[r2SCAN] B₂Al₄AsSb₅ [P3m1], applied [0001]–[11̄00] shear of +4.5%: lowest optical-branch frequency at the BZ center (negative for an imaginary mode) = 34.24 1/cm
[r2SCAN] TiHfIr2 [P4/mmm], on the lattice of ScHfIr2: D(E) averaged from about 0.2 eV below to about 0.2 eV above E_F = 0.802 states/eV per atom, average Fermi velocity = 2.916 10⁵ m/s, direction-averaged Drude plasma frequency = 4.192 eV, ħω_p,ab = 3.945 eV, Drude plasma energy ħω_p along the c axis = 4.647 eV, orientation-averaged ρλ product = 12.38 10⁻¹⁶ Ω m²
[HSE06] TiGaAl₂ [I4/mmm]: lowest optical-branch frequency at the BZ center (negative for an imaginary mode) = 143.4 1/cm
[r2SCAN] Ta₅Ru [C2/m]: a = 10.32 Å, lattice constant b = 3.244 Å, c-axis lattice parameter = 6.496 Å, theoretical density = 16.25 g cm⁻³, avg. NN distance r_NN = 2.778 Å, β (conventional cell) = 109.0 degrees